Simulation summary

[DFT (r2SCAN)] monoclinic K2Sr2ThO5 (C2/m, No. 12): mass per unit volume = 5.31 g/cc, formation energy ΔEcp relative to the most competing phases = 27 meV/atom, E_coh = 5.39 eV/atom
[DFT (PBEsol)] trigonal CaPaPt2P2 (P-3m1, No. 164): mass per unit volume = 10.51 g/cc, total DOS at the Fermi energy = 0.82 per eV per atom
[DFT (r2SCAN)] orthorhombic Th2SiN4 (Fddd, No. 70): calculated energy band gap = 1.4 eV
[r2SCAN+rVV10] monoclinic Bi2CrS4Cl (C2/m, No. 12): mass per unit volume = 6.00 g/cc, formation energy ΔEcp relative to the most competing phases = 7 meV/atom, E_coh = 3.59 eV/atom
[r2SCAN+rVV10] trigonal NaCu4S4 (P-3m1, No. 164): net magnetization = 0.0 μ_B/atom
[r2SCAN+rVV10] rhombohedral Li2CaGe2 (R-3m, No. 166): net magnetization = 0.0 μ_B/atom
[r2SCAN, for one domain at 0 K] hexagonal HoGaO3 (P63cm, No. 185): abs(d33) = 0.3 pC/N
[DFT (r2SCAN)] Na3ScAl2F12 (C2): E_form = -3.6 eV/atom